First-principles data

Ni<sub>3</sub>Si (trinickel silicide) (Pm-3m), Rh substitutional on Si (Rh<sub>Si</sub>); r²SCAN; QTAIM atomic charge q(Rh): -0.26 e; Rh magnetic moment: 0.88 Bohr magnetons; relaxation volume: 5.5 Å³; closest Rh-Ni contact: 2.50 angstrom
outward diffusion of O at the Si/Ti-terminated TiSi(210) surface, axes b < c < a, 1.0 O atoms/nm², from its most stable site 2.15 to 4.3 Å deep to that up to 2.15 Å deep; RPBE on rescaled rev-vdW-DF2 geometries (remark: not checked against measurements); overall activation energy (no ZPE): 0.30 eV
ZnO (zinc monoxide) (P6<sub>3</sub>mc), wurtzite, [0001] tension at a fixed hydrostatic pressure of 8 GPa, other stress components relaxed, stress and strain relative to the hydrostatic state; HSE06 on r2SCAN geometries (remark: not checked against measurements); ideal tensile strength (ITS) estimate at the critical strain from r2SCAN: 39.8 GPa
rs-MgO (16-f.u. supercell, 8 Mg replaced with Be), space group I41/a, lowest-energy configuration sampled, fully relaxed at zero pressure; r2SCAN+rVV10 (remark: not checked against measurements; the rock-salt cell is probably only metastable; the rock-salt cell is far from its ideal form); average Mg bond length: 2.020 angstrom; shortest Mg bond length: 1.960 angstrom; ECN of Mg: 4.7; largest magnesium shift from the ideal position: 0.55 angstrom; average Be bond length: 1.653 angstrom; shortest Be bond length: 1.606 angstrom
breaking of the silicon-silicon bond in Si(OH)<sub>3</sub>-SiF<sub>3</sub> (a molecular model of silicon) by the OH⁻ ion in water, plus 3 explicit H2O, etchant conc. 1 M, proceeding associatively; ωB97M-V/SMD//B3LYP-D4 (remark: this method missed its lab check); Gibbs energy of the fourth transition state relative to the separated reactants (Si-O forms and 2 H transfers, 25 °C): -8.3 kJ/mol; Gibbs energy ΔG of the post-reactive complex relative to the reactants at infinite separation (25 °C): -127.2 kJ mol⁻¹
a single Au adatom on Rh(111) under 1.5% of biaxial tension; GGA-PBEsol (remark: not checked against measurements); minimum activation energy for surface diffusion by hopping: 0.144 eV
ZrSi2 (Cmcm), added P atom, having taken the site of one Si, which it pushed off; RPBE (remark: not checked against measurements; a host atom left its site as it relaxed); ΔE<sub>f</sub> relative to the most stable P site (Zr-rich limit set by E<sub>f</sub> = 0 for a native defect): 3.69 eV; ΔE<sub>f</sub> relative to the most stable P site (Si-rich limit set by E<sub>f</sub> = 0 for a native defect): 2.23 eV; ΔE<sub>f</sub> relative to the most stable P site (midpoint chemical potentials): 2.96 eV
a-In–Ga–Zn–O with cation ratio In:Ga:Zn = 4:1:1, In atom (bonded to 5 O; 3.40 Å from the defect) at interstitial H (charge +1; as a hydroxyl; nearest metals Zn at 2.5 Å, In at 2.6 Å, In at 2.6 Å, In at 3.3 Å and Zn at 3.4 Å); r²SCAN (remark: such values missed their lab check, which had only other elements; a learned potential made the glass); ¹¹⁵In quadrupolar coupling constant C_Q: -201 MHz; quadrupole asymmetry parameter η: 0.74
amorphous InZnO_x (In/Zn = 1/2), O atom (neighbours Zn at 1.96 Å (which has 4 O), Zn at 1.98 Å (4 O), In at 2.14 Å (5 O), In at 2.46 Å (5 O); 3.73 Å from the defect) at an O vacancy (charge +2; the missing O was bonded to 5 Zn; nearest metals Zn at 2.0 Å, Zn at 2.1 Å, Zn at 2.1 Å, Zn at 2.5 Å and Zn at 2.5 Å), smeared by 1 eV, energy axis anchored to the peak position measured for ZnO; r2SCAN with a full core hole (remark: not checked against measurements; a learned potential made the glass; includes a lasting rearrangement of the glass); oxygen K-edge photoabsorption cross section at peak 1 of 2: 0.82 Mb; oxygen K-edge photoabsorption cross section at peak 2 of 2: 0.90 Mb
Te-doped GaP (F-43m, 7.7×10²⁰ cm⁻³, 3.12% of P sites substituted), periodic dopants in charge state q = 0, undoped lattice parameters from r2SCAN, w/o SOC; TASK on r2SCAN geometries (remark: not checked against measurements); impurity scattering potential for electrons (rms matrix element times cell volume) at q = 1.15 Å⁻¹ and 0.03 eV from the conduction band edge: 120 eV Å³
otherwise H-passivated Si(001)-(2×1) surface, band of the bend of GeH bonded to Ge and two Si (2 modes per cell) at the reacting site before the step Br* + H* → HBr(g) (at the two atoms of one dimer (Ge-Br and Ge-H)), 2.4 nm² supercell; rev-vdW-DF2; harmonic vibrational frequency (intensity-weighted average): 532 cm⁻¹
elementary step PH<sub>3</sub>* + * → PH<sub>2</sub>* + H* on Ni<sub>2</sub>Al<sub>3</sub>(10-11) with Al termination; RPBE//rev-vdW-DF2 (remark: not checked against measurements); reaction energy with each species adsorbed separately: -1.11 eV
Y-doped polar orthorhombic HfO<sub>2</sub> (Pca2₁) with Y on 12.5% of cation sites and charge-compensating vacancies on 3.12% of O sites, film orientation (001), biaxial strain -2%, alloy model: one Hf<sub>28</sub>Y<sub>4</sub>O<sub>62</sub> SQS, domain state: single, tensor axes: 1 = long axis, 3 = P direction from the fluorite reference; GGA-PBEsol (remark: not checked against measurements); stiffness tensor element c<sub>11</sub>: 389 GPa; stiffness tensor element c<sub>22</sub>: 387 GPa; stiffness tensor element c<sub>33</sub>: 411 GPa; stiffness tensor element c<sub>23</sub>: 150 GPa; stiffness tensor element c<sub>13</sub>: 138 GPa; stiffness tensor element c<sub>12</sub>: 188 GPa
ZrB2 (P6/mmm), F trapped at a vacancy of Zr, F next to 1 B, including the vacancy's formation, F taken from HF with release of H2, removed Zr referred to the pure element; PBEsol on rescaled r2SCAN geometries (remark: not checked against measurements); solution energy E<sub>sol</sub> excluding zero-point energy: 8.10 eV; dissolution energy with r2SCAN zero-point correction: 8.05 eV
P63mc phase of ZnO incorporating 2.6×10²¹ Tl atoms per cm³ in place of 6.25% of its Zn atoms, periodic dopants in charge state q = 0, undoped lattice parameters from r2SCAN, w/o SOC; HSE06 on r2SCAN geometries (remark: not checked against measurements; its carriers are neither clearly free nor bound); computed majority-spin in-gap impurity band centroid above the valence band edge: 2.27 eV; computed minimum energy E<sub>min</sub> of the impurity-derived majority-spin gap states (vs. VBM): 1.20 eV; computed E<sub>top</sub> − E<sub>VBM</sub> of the majority-spin in-gap impurity band: 2.67 eV; proportion of majority-spin in-gap impurity band states occupied by electrons: 89 %; Tl character of the majority-spin in-gap impurity band: 35 %; degree of localisation of the majority-spin in-gap impurity band on the atoms neighbouring Tl: 45 %
[Sn(SO<sub>4</sub>)(OH)(H<sub>2</sub>O)<sub>2</sub>]- in aqueous media, seesaw, singlet, ligand bound by 1 sulfuryl O; ligand, in any protonation state: sulfate; ωB97M-V/SMD//B3LYP-D4 with 12 explicit outer waters; intrinsic atomic orbital charge summed over the explicit outer waters: -0.25 e
(101) surface of α-cristobalite SiO<sub>2</sub> with 4.9 Q³ silanols per nm², reaction O-W(NtBu)2(NMe2)* → O-WH(NtBu)2* + MeN=CH2 (β-hydride elimination; following O-H* + W(NtBu)2(NMe2)2 → O-W(NtBu)2(NMe2)* + HNMe2; the grafted W is bonded to one O of the surface), 1.63 nm² surface cell; r2SCAN+rVV10; energy of the slab's highest occupied state with respect to vacuum after reaction and desorption of any gaseous byproduct: -6.18 eV; lowest unoccupied orbital energy of the slab on the vacuum scale after the step, once any gaseous product has left: -2.43 eV; outward dipole of the supercell after the reaction and removal of any gaseous by-product, minus that of the pre-reaction surface: -0.25 e Å
B on Si's site with added H near the interface of Si4O5N2 on Si(001), 7.7 Å into the Si from interface 1; HSE (remark: one site in one model; not checked against measurements); binding energy of H relative to a free H atom (positive if bound), charge state -1 before and after binding: 1.01 eV; binding energy relative to an isolated H atom with the Fermi level at the Si valence band maximum (positive = bound): 2.36 eV; H detachment energy to a free atom (electron chemical potential at Si midgap, positive if bound): 1.80 eV; binding energy relative to an isolated H atom with the Fermi level at the Si conduction band minimum (positive = bound): 1.23 eV
an extra Ir atom in amorphous Al2SiO5, charge +3, Fermi level at mid-gap, mean over cells' lowest sites; r2SCAN+rVV10 on r2SCAN geometries (remark: not checked against measurements; a learned potential made the glass); E<sub>sol</sub> (ref. bulk Ir): 6.82 eV; solution energy relative to an isolated Ir atom: -0.76 eV
Zr<sub>2</sub>Al<sub>2</sub>O<sub>7</sub> with an amorphous structure, reaction Al-O + H2 → Al-H + H-O of one molecule with one Al-O bond, bond with min. E<sub>TS</sub> among those tested; r2SCAN on r2SCAN+rVV10 geometries (remark: barely checked against measurements; a learned potential made the glass; probably about 0.2 eV too low, to judge by coupled cluster on molecules; the search is unsure in glasses with a metal); activation energy relative to the molecule's lowest-energy state next to the bond: 0.33 eV
unsupported 6-cation-layer HfO<sub>2</sub> (001) slab cleaved from the monoclinic P21/c phase, 2×1 surface cell, unpassivated surfaces, 1 Be_Hf and 1 V_O per 53 Å² supercell, dopants in the central layers of the slab; r2SCAN+rVV10 (remark: not checked against measurements; the doped film is only metastable); average ECN of Be: 2.9; average Be bond length: 1.546 angstrom; mean net atomic charge of Be from Bader analysis: 1.73 e; minimum Be–oxygen vacancy separation: 2.76 angstrom; change in bond vectors far from the dopant atoms (mean): 0.05 angstrom
pristine (110) face of RuO<sub>2</sub>, ordered monolayer of the carboxylic acid C19H38O2 (R-COOH → RCOO* + H*, R = octadecyl, H* on a surface anion), 5.1 molecules/nm², 2 per cell; optB88-vdW on rev-vdW-DF2 geometries (remark: this kind of calculation missed its lab check; r2SCAN+rVV10's magnetism here may be an artefact; such changes were mostly too negative; noisy by about 0.05 eV; not every molecule is bonded to the surface; protons moved, so the layer isn't quite the equation's product; without spin, though the layer may be magnetic); ΔΦ: -1.18 eV
one substitutional Zr at a first-layer Si site on Mo/Si-terminated MoSi<sub>2</sub>(110) in its tetragonal form; rev-vdW-DF2; signed vertical distance of Zr above the clean slab's top atoms: 0.71 angstrom; off-site displacement of Zr: 0.71 angstrom; nearest-neighbor Zr–Si distance: 2.67 angstrom; nearest-neighbor Zr–Mo distance: 2.80 angstrom; AIM atomic charge q_Zr: 1.15 e; Δr<sub>max</sub> (host atoms): 0.10 angstrom
a-In–Ga–Zn–O with cation ratio In:Ga:Zn = 2:1:3, Zn atom (bonded to 4 O; 3.92 Å from the defect) at an O vacancy holding one H (charge -1; as H on metal; the missing O was bonded to 2 In, 1 Ga and 1 Zn; nearest metals In at 2.0 Å, In at 2.2 Å, Zn at 2.5 Å, Ga at 3.0 Å and Zn at 3.1 Å); r²SCAN (remark: such values missed their lab check; a learned potential made the glass; metals trap two of the electrons, and in HSE06 such forms are almost never as stable as charge +1); nuclear quadrupole coupling constant C_Q of ⁶⁷Zn: -20.6 MHz; quadrupole asymmetry parameter η: 0.81
wurtzite aluminium nitride (P6<sub>3</sub>mc), Sc substitutional on Al paired with an Al vacancy defect (Sc<sub>Al</sub>–Vac<sub>Al</sub>), lowest-energy configuration for each charge state; HSE (remark: not checked against measurements); Ω<sub>rel</sub> for q = -2 with E<sub>F</sub> at the valence-band maximum: 11.3 Å³; relaxation volume in charge state -2 with the Fermi level at the conduction band minimum: -2.7 Å³; ∂E^f/∂ε<sub>biax</sub>, (001) plane, tensile ε > 0, q = -2, E<sub>F</sub> = VBM: -580 meV/%; strain derivative of the defect formation energy for uniaxial stress along [100] (tensile strain positive), charge state -2, E<sub>F</sub> at the VBM, minimum over defect orientations: -215 meV/%; maximum strain derivative of the defect formation energy over orientations, uniaxial tension along [100], charge state -2, Fermi level at the VBM: -195 meV/%
ZrN (zirconium(III) nitride) (Fm-3m), substrate-free layer, 1.13 nm thick, parallel to the (110) plane, number of atomic layers N = 7; PBEsol on rescaled r2SCAN geometries; largest local magnetic moment on any atom: 0.13 Bohr magnetons; lowest site magnetic moment (largest moment taken as positive): -0.01 Bohr magnetons; net total of the atom-resolved magnetic moments (14-atom cell): 0.28 Bohr magnetons
an O vacancy with added 2 H near the interface of monoclinic HfO2(001) on amorphous SiO2, 6.2 Å into the amorphous SiO2 from interface 1; TASK (remark: one site in one model; a metastable level in HSE06; the passivant doesn't stay bonded at the defect; includes a wider rearrangement of the stack; an unsure charge correction; its depth differs with its charge; the same calculation in HSE06 missed its lab check); thermodynamic transition level ε(+4/+2) referenced to the valence band maximum of monoclinic HfO<sub>2</sub>: 3.13 eV
anatase titanium(IV) oxide (I4<sub>1</sub>/amd), Ti vacancy defect (Vac<sub>Ti</sub>), spin state with total moment 1 μB for defect charge -3 and 0 μB for defect charge -4; HSE (remark: one charge is never the lowest (negative U); such energies were too low in their lab check); vertical transition energy for radiative electron capture, initial charge state -3: 0.88 eV
Hf (hafnium metal) (P6<sub>3</sub>/mmc), cleavage along the (10-10) plane, interlayer spacing 1.84 Å at the cleavage plane; r²SCAN (remark: r2SCAN probably overstates the clean faces' magnetism); rigid decohesion energy at an opening of 0.15 Å: 0.075 J/m^2; rigid decohesion energy at an opening of 0.3 Å: 0.273 J/m^2; rigid decohesion energy at an opening of 0.45 Å: 0.549 J/m^2; rigid decohesion energy at an opening of 0.6 Å: 0.857 J/m^2; rigid decohesion energy at an opening of 0.72 Å: 1.112 J/m^2; rigid decohesion energy at an opening of 0.8 Å: 1.282 J/m^2
amorphous GaZnO_x (Ga/Zn = 1/1), Ga atom (bonded to 5 O; to 4 O without the defect; 3.79 Å from the defect) at interstitial H (charge -1; as H on metal; nearest metals Ga at 1.5 Å, Zn at 2.1 Å, Ga at 2.7 Å, Zn at 2.9 Å and Ga at 3.1 Å); r²SCAN (remark: such values missed their lab check; a learned potential made the glass; usually not the lowest form at this charge); ⁷¹Ga QCC (C_Q): -6.2 MHz; quadrupole asymmetry parameter η: 0.37
reaction Ni(CH2CHCH2)(Cp)* → Ni(CH2CCH2)(Cp)* + H* on Ni-terminated δ-Ni2Si(100) (axes b < a < c) precovered with 7.6 H per nm², 1.05 nm² surface supercell; r2SCAN+rVV10//rev-vdW-DF2 (remark: the same calculation in rev-vdW-DF2 missed its lab check on clean surfaces' barriers; the layer rearranges into a higher form than its reference, and a lower one may exist; an adsorbate's ring lies on the surface, and has nearly left its metal; the surface itself rearranges; only an estimate, as no saddle converged); activation energy (E<sub>a</sub>) relative to the adsorbed reactant state: 1.02 eV
reaction AlH(CH3)2* → Al(CH3)2* + H* on Al-terminated γ-TiAl(110) precovered with 4.4 N(CH3)2 per nm², 1.37 nm² surface supercell; harmonic transition-state theory on optB88-vdW//rev-vdW-DF2 (remark: the same calculation in rev-vdW-DF2 missed its lab check on clean surfaces' barriers; the layer rearranges into a higher form than its reference, and a lower one may exist; an adsorbed state may be short-lived); log₁₀ of the forward rate constant k<sub>f</sub> (s⁻¹) at 200 °C: 13.0; log₁₀ of the forward rate constant k<sub>f</sub> (s⁻¹) at 300 °C: 13.0; log₁₀ of the forward rate constant k<sub>f</sub> (s⁻¹) at 400 °C: 13.0